Calculated properties

[rVV10] monoclinic BaSbS₂F (P2₁/c): formation energy from the elements = -1.94 eV atom⁻¹
[GGA-PBEsol] orthorhombic YLu₂TaO₇ (Cmcm): formation energy from the elements = -3.49 eV atom⁻¹